DFT results

| Compound | System | Theory | Closest I(ads)–Si(surf) contact [Å] | Intramolecular I–H bond length of the adsorbed species [Å] |
|---|---|---|---|---|
| HI/Si-terminated NbSi2(10-12) with an I precoverage of 5.2 nm⁻² | lateral cell area: 1.53 nm² | rev-vdW-DF2 | 3.11 | 1.71 |